## AuBi2Cs3K2 in R-3m, #166
PET-OMat-S (machine-learned potential) results
lowest optical phonon at the zone centre (negative if imaginary): 27.47 cm⁻¹

## magnesium hexafluorostannate in R-3, #148, P = 10 GPa
CHGNet 0.3.0 (machine-learned potential) results
volume: 11.3 Å³/atom

## Pd6TaZn in P4/mmm, #123, P = 12 GPa
r2SCAN results
theoretical band gap: 0.00 eV

## PtRh3Al4 in Im-3m
PBEsol results
formation energy: -1.04 eV/atom

## strontium hafnium oxide in Cmcm, #63, +2% strain applied along the [100] axis
HSE06 results
lattice constant a: 6.041 Å
lattice constant b: 12.23 Å
lattice constant c: 5.725 Å
density: 4.930 g/cm³
mean distance to the nearest neighbour: 2.036 Å
shortest distance from O to its first shell of neighbours: 1.857 Å
experiment: unstrained SrHfO3 (perovskite): density = 7.74 g/cm³ (from unit-cell volume)

## CFe2LaZn2 in P4/mmm, #123
PBEsol results
magnetic moment: 0.04 μB/atom

## bromoform (CHBr3) in P6_3, #173, P = 8 GPa
HSE06+D3 results
volume: 17.6 Å³/atom

## CMoNNb in C2/m, #12
MACE-MPA-0 (machine-learned potential) results
remark: without LO-TO splitting
highest zone-center phonon: 505 cm-1

## AuCdP in P6_3/mmc, #194
PBEsol results
lowest optical phonon at the zone centre (negative if imaginary): -87.00 cm⁻¹

## As2Hf6Ni in P-62m, #189
HISS results
density of states within about 0.2 eV of the Fermi level: 0.403 states/eV per atom

## alpha-tellurium(IV) oxide in P4_12_12, #92, +2% [001] uniaxial strain, lateral dimensions fixed
HSE06 results
theoretical band gap: 4.18 eV
experiment: unstrained TeO2 (α, P41212): optical gap = 3.75 eV

## TaV7 in I4/mmm, +4.5% shear strain between [001] and [100]
PBEsol results
density of states within about 0.2 eV of the Fermi level: 1.710 states/eV per atom
shear stress: 1.098 GPa

## copper dichloride, sheet
r2SCAN results
ionization potential: 7.11 eV

## Mg2O6ScTa in R3, #146
PBEsol results
formation energy: -3.10 eV/atom

## Cu2LuMg in Cmcm, #63
MACE-MPA-0 (machine-learned potential) results
shear modulus (Hill average): 24.54 GPa
Young's modulus (Hill average): 64.98 GPa
energy relative to the Fm-3m structure: 56.95 meV/atom
Poisson's ratio (Hill average): 0.324
longitudinal speed of sound in a polycrystal: 3.630 km/s
transverse speed of sound in a polycrystal: 1.852 km/s

## Ag2S3Si in Cc, #9, with the lattice vectors of Ag2GeS3
PBEsol results
electron effective mass: 0.18 m_e

## MnO4Rb3 in I-42m, #121, P = 0.5 GPa
PBEsol results
magnetic moment: 0.25 μB/atom

## ClFe3O8Pb4 in P4/mmm, #123, P = 12 GPa
WC results
magnetic moment: 0.71 μB/atom

## Ag5Lu4Zr in P4/mmm, #123
PBEsol results
formation energy: -0.25 eV/atom

## Ag3Cu3La2Sr in P-62m, #189, +1.6% strain applied along the [11-20] axis
PET-MAD-S 1.6 (machine-learned potential) results
volume: 23.1 Å³/atom

## S2Se4TiZr2 in P3m1, #156, +1% (0001) biaxial strain
PBEsol+DMFT results
largest lasting moment of a d shell in the paramagnet: 0.000 μB
largest instantaneous moment of a d shell: 1.440 μB

## AgAuCoIn in I-4m2, #119, P = 6 GPa
PBEsol results
change in volume: -3.926 %

## BaLi4Sb2 in R-3m
PET-MAD-S 1.6 (machine-learned potential) results
volume: 24.8 Å³/atom

## MgPbZnSe3 in P63mc, at 6 GPa
vdW-DF-cx results
theoretical smallest direct gap: 1.317 eV